Formula  Space group  System  experiment  Functional  Result
NaLiCdO2  C2/m  -  -  HSEsol  minimum optical phonon frequency ω_min at the Γ point (imaginary modes negative) 52.20 cm^-1
Li₂BaS₂  #164  -  -  DFT (LDA)  mean atomic volume 21.3 A^3/atom
GaAl2As3  I-4m2  +2% uniaxial strain along [001]  -  PET-MAD-S 1.6 (machine-learned potential)  total energy per atom referenced to zero strain 2.083 meV/atom; σ (uniaxial, tension positive) 1.479 GPa
Y₂Pt₃PdGa₂  #156  -  -  DFT-r2SCAN  basal-plane resistivity due to electron-phonon scattering at 300 K 18.30 μΩ cm; phonon-limited resistivity along the c axis at 300 K 36.23 μΩ cm; dimensionless electron–phonon coupling λ_el-ph 0.401; electron mean free path λ (300 K) 6.895 nm
TeCl₃  #8  under 6 GPa pressure  -  r²SCAN+rVV10  mean atomic volume 23.5 A^3/atom
NaAgSeTe₂  #15  -  -  DFT-HSE06  theoretical bandgap 0.54 eV
Zr₂CuPdAl₂  #12  -  -  EAM (force field)  mean atomic volume 17.4 A^3/atom
Si₅C₃  #121  -  -  DFT-HSE06  theoretical lowest direct bandgap 0.921 eV
PbNbO₃  #221  -  -  PBEsol+DMFT  largest persistent d-electron local moment in the paramagnet 0.179 Bohr magnetons; max. instantaneous d moment 1.489 Bohr magnetons; quasiparticle mass enhancement 1/Z 1.187
LiAlI4  I-4  -1% biaxial strain in the (100) plane  -  Hartree-Fock+SOC  minimum optical phonon frequency ω_min at the Γ point (imaginary modes negative) 23.72 cm^-1
V₄PdSi₅  #123  -  -  DFT (LDA)  N(E) within ~0.2 eV of E_F 0.923 states/eV per atom
cinnabar (mercury(II) sulfide)  #154  -  band gap = 2.07 eV (red)  HISS  theoretical lowest direct bandgap 3.035 eV
Au₂GeSiS₄  #42  constrained to the Ag₂GeSiS₄ lattice  -  DFT-r2SCAN  minimum optical phonon frequency ω_min at the Γ point (imaginary modes negative) -33.16 cm^-1; mean electronic dielectric constant ε_∞ 9.373; polarization-averaged long-wavelength refractive index 3.062
PtGeSi  #44  -  -  DFT-PBEsol  formation enthalpy -0.11 eV per atom
TiCoNiZn  F222  -  -  optPBE-vdW  mean atomic volume 12.5 A^3/atom
CeAg₂In Heusler compound  -  -  -  DFT-r2SCAN  formation enthalpy -0.36 eV per atom
wurtzite magnesium telluride  -  ε_biax = +1.5% in the (0001) plane  -  HSE12s  minimum optical phonon frequency ω_min at the Γ point (imaginary modes negative) 43.41 cm^-1
In₄BiSb₃  #215  under uniaxial strain of +2.4% in the [001] direction, other dimensions fixed  -  optB88-vdW  minimum optical phonon frequency ω_min at the Γ point (imaginary modes negative) 23.94 cm^-1
TaRu₂Sb  #123  -  -  DFT-r2SCAN  mean atomic volume 16.2 A^3/atom
In₄Al₃P₆As  #160  -  -  PET-OMAD-S (machine-learned potential)  B_0 70 GPa
LaCuAs  P63/mmc  -  -  DFT-PBEsol  minimum optical phonon frequency ω_min at the Γ point (imaginary modes negative) 90.59 cm^-1
ScPdNi4  F-43m  +1.5% uniaxial strain along [110]  -  DFT-r2SCAN  minimum optical phonon frequency ω_min at the Γ point (imaginary modes negative) 123.0 cm^-1
FePdPt₂  #123  -  -  DFT-HSE06  minimum optical phonon frequency ω_min at the Γ point (imaginary modes negative) 112.8 cm^-1
ScIn₂AlN₄  #166  +3.6% equibiaxial strain in (0001), other strain components zero  -  DFT-r2SCAN  total energy per atom referenced to zero strain 43.33 meV/atom; avg. in-plane stress (+ = tension) 16.18 GPa